Calculated properties

With r²SCAN, we obtain for a neutral Se vacancy in La4As3Se (P2/c) (32-atom cell) a density of electronic states g(E) within roughly 0.4 eV on either side of the Fermi level of 0.368 states/eV per atom.
With r²SCAN, we obtain for Al7Ga2W2 (C2/m) a density of electronic states g(E) within roughly 0.4 eV on either side of the Fermi level of 0.330 states/eV per atom.
With HISS, we obtain for AlCuPt2 (Pmmm) a density of electronic states g(E) within roughly 0.4 eV on either side of the Fermi level of 0.183 states/eV per atom.
Calculations on the neutral point defect Sn_Ag (site 1 of 2) in Ag2SbSn (P2_1/m) (32 atoms per supercell) with HISS yield a density of electronic states g(E) within roughly 0.4 eV on either side of the Fermi level of 0.325 states/eV per atom.
Calculations on As3GaLa2Pd4 (P-4m2) with r²SCAN yield a density of electronic states g(E) within roughly 0.4 eV on either side of the Fermi level of 0.441 states/eV per atom.
With vdW-DF3-opt1, we obtain for Ir2B3 (P63/mmc) a density of electronic states g(E) within roughly 0.4 eV on either side of the Fermi level of 0.242 states/eV per atom.
With GGA-PBEsol, we obtain for CeIn2LaPt8 (P-4m2) a density of electronic states g(E) within roughly 0.4 eV on either side of the Fermi level of 0.938 states/eV per atom and a ΔE_mix vs. F-43m CePt4In and F-43m LaPt4In of 2.166 meV/atom.
With r²SCAN+SOC, we obtain for Au3Cu2In3Pd (P-62m) a density of electronic states g(E) within roughly 0.4 eV on either side of the Fermi level of 0.330 states/eV per atom.
With r²SCAN+rVV10, we obtain for the point defect Ir_Pt in CoPt2Zr (P4/mmm) (1/16 substitution) a density of electronic states g(E) within roughly 0.4 eV on either side of the Fermi level of 0.367 states/eV per atom, a spin polarisation near the Fermi level of -60.42 %, a total magnetic moment per cell of 8.168 μB and a largest on-site spin moment of 1.375 μB.
Calculations on the point defect Y_La (20-fold site) in La3NiPt8 (R-3m) (1/12 substitution) with r²SCAN+SOC yield a density of electronic states g(E) within roughly 0.4 eV on either side of the Fermi level of 0.647 states/eV per atom.
Calculations on a neutral As-on-Ti antisite (5-fold site) in ScTi3As2 (I4mm) (30-atom cell) with r²SCAN yield a density of electronic states g(E) within roughly 0.4 eV on either side of the Fermi level of 0.802 states/eV per atom.
Calculations on GeNiZr (Pnma) with GAM yield a density of electronic states g(E) within roughly 0.4 eV on either side of the Fermi level of 0.518 states/eV per atom.
With HSE, we obtain for the point defect Sb_Sn in GeSe3Sn (P-31m) (1/6 substitution) (remark: doubtful: the cells may differ in a second way, such as a distortion that only some of them made, so their differences needn't come from the stated change) a density of electronic states g(E) within roughly 0.4 eV on either side of the Fermi level of 0.221 states/eV per atom.
Calculations on Hf2N7Ti5 (R-3m) with rev-vdW-DF2 yield a density of electronic states g(E) within roughly 0.4 eV on either side of the Fermi level of 0.401 states/eV per atom.
With HSE, we obtain for the point defect Fe_Pt (next to 12 Pt) in CuPt7 (Fm-3m) (1/28 substitution) a density of electronic states g(E) within roughly 0.4 eV on either side of the Fermi level of 0.666 states/eV per atom, a spin polarisation near the Fermi level of -6.37 % and a largest on-site spin moment of 3.789 μB.
With r²SCAN, we obtain for Li substituting for Cu in Ca2Pt3Cu (R-3m) (1 in 4) a density of electronic states g(E) within roughly 0.4 eV on either side of the Fermi level of 0.451 states/eV per atom.